Computed values

RPBE//rev-vdW-DF2 run on Ni(tmeda)Cl₂* + B* → Ni(tmeda)Cl* + BCl* on the Ni(111) surface, tmeda: tetramethylethylenediamine (remark: this method puts whole depositions too far uphill) finished: ΔE of reaction with adsorbates at infinite separation = -1.79 eV
BEEF-vdW on rev-vdW-DF2 geometries run on clean GaN(101̄0) surface, ordered monolayer of the carboxylic acid C9H18O2 (R-COOH → RCOO* + H*, R = octyl, H* on a surface anion), coverage 2.43 molecules nm⁻², 2 per surface cell (remark: this kind of calculation missed its lab check; such changes were mostly too negative) finished: vacuum level shift ΔE_vac on coating, excluding band bending = -1.10 eV
r2SCAN+rVV10 run on clean InP(110) surface, reaction H2Se(g) → SeH* + H* (dissociative adsorption; SeH goes to the In atom and H to the P atom) at two bonded surface atoms (bare In and bare P), surface supercell of 1.47 nm² finished: transition-state interatomic distance of the Se–In bond made in the reaction = 2.73 Å, transition-state interatomic distance of the H–P bond made in the reaction = 1.69 Å, TS bond length of the Se–H bond that is cleaved = 1.85 Å, lower limit of the transition-state imaginary frequency = 711 1/cm
optB86b-vdW run on few-layer WSe₂ (N = 6) with AbA BcB CaC BcB CaC AbA stacking, atomic planes listed from the bottom, A/B/C for anions and a/b/c for cations (remark: not checked against measurements; sensitive to the choice of valence shells) finished: interlayer binding energy per unit area per interface = 24.85 meV/Å²